First-principles data

* gaseous BCl2Br⁻, doublet, anion of: bromodichloroborane: ωB97X-D3(BJ) ZPE 0.156 eV
* CH3C* → CH2C* + H* on the Al-terminated θ-CuAl2(001) surface: rev-vdW-DF2 (remark: this method missed its lab check; the surface itself rearranges) intrinsic activation energy of the surface step, from the adsorbed reactant 1.32 eV
* gaseous Sb4⁻, doublet, anion of: tetraantimony: ωB97X-D3(BJ) minimum Hirshfeld charge on a single Sb atom -0.33 e, most positive antimony Hirshfeld atomic charge -0.17 e, lowest Hirshfeld spin population among the antimony atoms 0.01, maximum Hirshfeld atomic spin population for Sb 0.49
* non-crystalline Ga2O3, Ga atom (neighbours O at 1.86, 1.88, 2.04 and 2.16 Å; H at 1.64 Å; nearest metal Ga at 3.08 Å; 1.64 Å from the defect) at an O vacancy holding two H (charge +2; as one H on metal and a hydroxyl; the missing O was bonded to 3 Ga; nearest metals Ga at 1.8 Å, Ga at 1.8 Å, Ga at 2.6 Å, Ga at 3.1 Å and Ga at 3.5 Å): DFT (r2SCAN) (remark: such values missed their lab check; a learned potential made the glass) ⁷¹Ga quadrupolar coupling constant C_Q 14.5 MHz, quadrupolar asymmetry 0.84